Simulation summary

| Crystal | Space group | Functional | G-modulus [GPa] | Young modulus [GPa] |
|---|---|---|---|---|
| orthorhombic Ge6 Ni1 Sc2 | Cmmm, #65 | r2SCAN | 58 | 144 |
| rhombohedral Al1 O6 Sc3 | R$\bar{3}$, #148 | r2SCAN+rVV10 | 95 | 247 |
| monoclinic Cu16 Nb12 O48 Ta3 W1 | P2, #3 | r2SCAN | 28 | 72 |
| K2C2O4·H2O | C2/c | r2SCAN+rVV10 | 12 | 33 |
| monoclinic F1 K2 O5 Se1 V1 | P2$_1$/c, #14 | r2SCAN | 8 | 21 |
| triclinic Ag2 As1 Cu1 O4 | P1, #1 | r2SCAN | 21 | 57 |
| Mg11Ga18S36 | P1 | r2SCAN | 20 | 49 |
| monoclinic Bi2 Mg1 Te4 | C2/m, #12 | r2SCAN+rVV10 | 18 | 47 |